With HSE06 on r2SCAN+rVV10 geometries, we obtain for a substrate-free film with 4 layers of cations cut parallel to (100) from a theta-phase Al2O3 crystal (C2/m) (Miller indices referred to a 11.8 × 2.9 × 5.6 Å cell, clean surface) (remark: this method missed its lab check; the k-mesh can miss a band edge) a depth of the bulk valence band maximum below the average of the two surface vacuum levels of 7.83 eV.
Calculations on a free-standing (011) film of 6 cation layers cut from polar orthorhombic (Pca21) HfO2 (polar axis c, with 1 × (F⁻ added on the positive face and O replaced by F on the negative face) per 37 Å² cell) with r2SCAN+rVV10 (remark: not checked against measurements; the k-mesh can miss a band edge) yield an ionization energy (IE) of the surface toward which the polarization points of 8.21 eV, an ionization energy (IE) at the face with negative polarization charge of 6.25 eV, an E_vac − E_CBM at the positive polar face of 3.89 eV, an electron affinity (EA) on the face with negative polarisation charge of 1.93 eV and a calculated band gap (counting any surface states) of 4.32 eV.
With r2SCAN+rVV10, we obtain for an unsupported 6-cation-layer (010) slab cleaved from ferroelectric o-ZrO2 (Pca21) (polar direction c, 3 O → 2 N exchanges at a density of 1 per 27 Å² on each side) (remark: not checked against measurements; the k-mesh can miss a band edge) an energy from the valence band maximum to the vacuum level (average of both surfaces) of 5.33 eV, an EA (average of both surfaces) of 2.63 eV and a calculated band gap (counting any surface states) of 2.70 eV.
With r2SCAN+rVV10, we obtain for an unsupported 2-cation-layer (001) slab cleaved from ferroelectric o-Hf0.5Zr0.5O2 (Pca21) (c as the polar axis, Hf layers alternating with Zr layers, 26 Å² surface cell with 1 H⁺ bound to the negative side and 1 OH⁻ to the positive side) (remark: not checked against measurements; it may have no barrier to the lower form; sensitive to the arrangement of H; only metastable; the k-mesh can miss a band edge) an ionization energy (IE) of the surface toward which the polarization points of 6.76 eV, an ionization energy (IE) at the face with negative polarization charge of 6.37 eV, an E_vac − E_CBM at the positive polar face of 2.69 eV, an electron affinity (EA) on the face with negative polarisation charge of 2.30 eV and a calculated band gap (counting any surface states) of 4.07 eV.
Calculations on a free-standing (110) film of 10 cation layers cut from zinc blende (F-43m) ZnO (Miller indices referred to a 4.5 × 4.5 × 4.5 Å cell, clean surface) with r2SCAN+rVV10 (remark: the same calculation in HSE06 missed its lab check; the k-mesh can miss a band edge) yield a depth of the bulk valence band maximum below the average of the two surface vacuum levels of 6.19 eV.
With one-shot HSE06 on r2SCAN+rVV10 orbitals and geometries, we obtain for a free-standing (001) film of 6 cation layers cut from monoclinic (P21/c) HfO2 (2×1 cell, bare, doped with 1 Ti for Hf per 53 Å² cell, dopants in the middle layers) (remark: not checked against measurements; the k-mesh can miss a band edge) an energy from the valence band maximum to the vacuum level (average of both surfaces) of 8.16 eV, an EA (average of both surfaces) of 3.38 eV and a calculated band gap (counting any surface states) of 4.78 eV.
With r2SCAN+rVV10, we obtain for free-standing rs-MgO(110) (bulk space group Fm-3m, thickness of 16 cation layers) (nothing adsorbed on either face) (remark: not checked against measurements; the k-mesh can miss a band edge) an energy from the valence band maximum to the vacuum level (average of both surfaces) of 4.86 eV, an EA (average of both surfaces) of 2.19 eV and a calculated band gap (counting any surface states) of 2.67 eV.
Calculations on a substrate-free TiO2 film (tetragonal rutile, P42/mnm) with (110) orientation and 4 layers of cations (2×1 surface unit cell, area 38 Å², HCl adsorbed on both sides, 2 on each) with one-shot HSE06 on r2SCAN+rVV10 orbitals and geometries (remark: this method missed its lab check; sensitive to the arrangement of H; the k-mesh can miss a band edge) yield a depth of the bulk valence band maximum below the average of the two surface vacuum levels of 8.15 eV.